First-principles data

Within r2SCAN, Mg₂ZrGeN₄ (Pmn2₁) is found to have a static ε_r of 10.4. Sr₂Zn₂OSe₂F₂ (I4/mmm) was studied in PBEsol, where its static ε_r equals 27.2.